First-principles data

Crystal, Symmetry, System, Functional, Remark, Result, experiment
RuCoSi₂Sb₂, R3m, +1% biaxial strain in the (0001) plane, PBEsol, -, density of electronic states g(E) within roughly 0.2 eV on either side of the Fermi level 0.322 states/eV per atom; E(ε) − E(0) 1.098 meV/atom; ⟨σ_∥⟩ (tension positive) 1.015 GPa, -
Ga₂PAs, R3m, on the lattice of In2PAs, PBE, -, bulk modulus K 17 GPa, -
YMnSe₃, P6₃/mmc, -, PBE, -, magnetization M 0.8 μB per atom, -
Ga₈P₃As₂Sb₃, Pm, +1.2% biaxial strain in the (100) plane, PBE, -, volume per atom 25 Å³/atom, -
LiAg₂O₆, P321, on the lattice of LiAg2F6, PBE, -, calculated bandgap energy 0.0 eV, -
sphalerite (zinc sulphide), -, at 3 GPa, PBE0@PBE, -, calculated min. direct gap 4.096 eV, "ZnS (β, F-43m) at ambient pressure: band gap = 3.6 eV (0 K)"
SnPtS4, P3m1, -, PBE, doubtful: it includes the strain energy of another functional's geometry, formation energy per atom -0.3 eV per atom, -
ScTaCl8, P2, "+2% biaxial strain in the (001) plane, other dimensions held", optB88-vdW, -, calculated bandgap energy 2.0 eV, -
SnBiSbTe4, -, "sheet, +3% uniaxial strain in its plane, at right angles to a shortest lattice vector", HSE06@PBE, -, calculated bandgap energy 0.8 eV, -
Ti3NiSi8, Pm-3m, -, PBE, -, formation energy per atom -0.1 eV per atom, -
Mg2LaTaN4, I-4m2, -, PBE, -, calculated bandgap energy 0.4 eV, -
In₂PAs, P3m1, -, PBEsol+D3(BJ), -, Hill shear modulus 28.87 GPa; isotropic Young's modulus in the Voigt–Reuss–Hill (VRH) scheme 75.64 GPa; elastic modulus C11 108.7 GPa; elastic modulus C12 50.38 GPa; elastic modulus C13 38.66 GPa, -
Hf4Zr3N7, R-3m, +4.5% shear strain between [0001] and [1-100], r2SCAN, -, density of electronic states g(E) within roughly 0.4 eV on either side of the Fermi level 0.298 states/eV per atom; E(ε) − E(0) 14.63 meV/atom; shear component of the stress tensor 8.801 GPa, -
potassium antimonide (K₃Sb), P6₃/mmc, at 4 GPa, HSE06@PBE, -, calculated min. direct gap 1.412 eV, "K3Sb (hexagonal, P63/mmc): band gap = 1.1 eV (n-type photocathode)"
Pt3TeSe5, P3m1, +1.5% biaxial strain in the (0001) plane, PBE+D3(BJ), -, a-axis lattice constant 3.880 angstrom; lattice parameter c 14.22 angstrom; crystal density 9.920 g cm⁻³; mean nearest-neighbor separation 2.567 angstrom; minimum first-shell coordination distance d_min of Pt 2.551 angstrom; longest center-to-vertex distance in the Pt coordination polyhedron 2.636 angstrom, -
HfZr₂TiS₈, Amm2, -, PBE, doubtful, lattice parameter c 17.69 angstrom, -
delta-WN, P-6m2, -, rSCAN, -, density of electronic states g(E) within roughly 0.2 eV on either side of the Fermi level 0.513 states/eV per atom; Fermi-surface average of v_F 7.086 10⁵ m/s, -
GaAlN2, P3m1, -, RPBE, -, volume per atom 12 Å³/atom, -
TiRuO3, R3c, -, r²SCANh, -, calculated bandgap energy 1.3 eV, -
KBaZrNbO6, F-43m, -0.8% biaxial strain in the (001) plane, PBEsol, without LO-TO splitting, highest optical phonon frequency at Γ 855 cm-1, -
antifluorite lithium sulfide, Fm3̄m, -, LDA, -, ε_s 7, -
Zn₂SnS₃, P3̄m1, -, PET-OMat-S (machine-learned potential), -, bulk modulus K 68 GPa, -
IrCoGeSi, P2₁, -3% biaxial strain in the (001) plane, PBE, -, a-axis lattice constant 4.566 angstrom; unit cell dimension b 4.518 angstrom; lattice parameter c 5.060 angstrom; crystal density 11.20 g cm⁻³; mean nearest-neighbor separation 2.354 angstrom; minimum first-shell coordination distance d_min of Si 2.340 angstrom, -
Cd5ZnS5Se, P3m1, at 0.5 GPa, PBE, -, lowest zone-center optical phonon frequency (negative if imaginary) 25.36 cm-1, -